## bare Pt(111), one impact of a neutral 14.3 eV Xe atom, incident at 45° from the normal, on a line that passes 0.94 Å from Pt at the top and 1.90 Å from Pt at the top, slab at 0 K
r2SCAN molecular dynamics results
remark: not checked against measurements; one trajectory, not a mean
kinetic energy Ek of Xe after scattering from the surface: 7.52 eV
final-to-initial energy ratio of scattered Xe: 52.6 %
outgoing angle of the reflected xenon atom with respect to the surface normal: 55 °
deflection angle of the reflected Xe from its incoming direction: 82 °